First-principles data

Cl solute at the Σ13(510)[001] symmetric tilt grain boundary of fcc Cu, substitutional at Cu site, 3.07 solute atoms/nm²; LAK + Landauer transport (remark: the same calculation in r2SCAN missed its lab check on pure metals' clean boundaries; may not be converged); segregation-induced change in GB specific resistance: 0.46 fΩ m²; area-normalized resistance: 0.575 fΩ m²; average reflection probability R: 39.3 %; area-normalized Landauer conductance: 0.6839 ×10¹⁵ S/m²
Ru solute at the Σ5 (210)[001] STGB in bcc Mo, substitutional at Mo site, 1.13 solute atoms/nm²; PBEsol + Landauer transport (remark: the same calculation in r2SCAN missed its lab check on pure metals' clean boundaries; may not be converged); segregation-induced change in GB specific resistance: -0.005 fΩ m²; area-normalized resistance: 0.903 fΩ m²; average reflection probability R: 53.1 %; area-normalized Landauer conductance: 0.5878 ×10¹⁵ S/m²
H at the symmetric tilt GB in hcp Ru with boundary plane (202̄1) and tilt axis [12̄10], interstitial segregant, 4.18 atoms/nm² of boundary; PBEsol + Landauer transport (remark: the same calculation in r2SCAN missed its lab check on pure metals' clean boundaries; may not be converged); segregation-induced change in GB specific resistance: 0.017 fΩ m²; area-normalized resistance: 0.489 fΩ m²; average reflection probability R: 42.3 %; area-normalized Landauer conductance: 0.8637 ×10¹⁵ S/m²
Sc at the Σ5 (210)[001] symmetric tilt grain boundary in fcc Ir, substituting for Ir, 1.21 solute atoms per nm²; PBEsol with spin–orbit coupling + Landauer transport (remark: the same calculation in r2SCAN missed its lab check on pure metals' clean boundaries; may not be converged); segregation-induced change in GB specific resistance: 0.062 fΩ m²; area-normalized resistance: 0.559 fΩ m²; average reflection probability R: 52.2 %; area-normalized Landauer conductance: 0.9340 ×10¹⁵ S/m²
Mg-on-Al substitutional defect at a CsCl-type NiAl Σ5 (310)[001] symmetric tilt CSL boundary, 3.86 at/nm² of solute; r²SCAN + Landauer transport (remark: this method missed its lab check on pure metals' clean boundaries; may not be converged); segregation-induced change in GB specific resistance: 0.022 fΩ m²; area-normalized resistance: 0.597 fΩ m²; average reflection probability R: 37.4 %; area-normalized Landauer conductance: 0.6267 ×10¹⁵ S/m²
Ta substituting for Al at the Σ3 (112)[11̄0] symmetric tilt grain boundary in CsCl-type RuAl, 4.59 at/nm² of solute; r²SCAN + Landauer transport (remark: this method missed its lab check on pure metals' clean boundaries; may not be converged); segregation-induced change in GB specific resistance: 0.245 fΩ m²; area-normalized resistance: 0.901 fΩ m²; average reflection probability R: 55.2 %; area-normalized Landauer conductance: 0.6127 ×10¹⁵ S/m²
Ag at the Σ5 (210)[001] symmetric tilt grain boundary in fcc Rh, substituting for Rh, 6.19 solute atoms per nm²; LAK + Landauer transport (remark: the same calculation in r2SCAN missed its lab check on pure metals' clean boundaries; may not be converged); segregation-induced change in GB specific resistance: 0.254 fΩ m²; area-normalized resistance: 0.555 fΩ m²; average reflection probability R: 56.9 %; area-normalized Landauer conductance: 1.024 ×10¹⁵ S/m²
interstitial O at the Σ11 (113)[1-10] symmetric tilt grain boundary in fluorite CoSi2, 1.07 solute atoms per nm²; LAK + Landauer transport (remark: the same calculation in r2SCAN missed its lab check on pure metals' clean boundaries; may not be converged); segregation-induced change in GB specific resistance: 0.18 fΩ m²; area-normalized resistance: 2.24 fΩ m²; average reflection probability R: 64.0 %; area-normalized Landauer conductance: 0.2857 ×10¹⁵ S/m²
interstitial boron in the Σ5 (210)[001] symmetrical tilt boundary of L1_2-ordered Al₃Sc, 2.68 at/nm² of solute; PBEsol + Landauer transport (remark: the same calculation in r2SCAN missed its lab check on pure metals' clean boundaries; the solute changed the boundary's structure; may not be converged); segregation-induced change in GB specific resistance: 0.44 fΩ m²; area-normalized resistance: 1.92 fΩ m²; average reflection probability R: 52.6 %; area-normalized Landauer conductance: 0.2742 ×10¹⁵ S/m²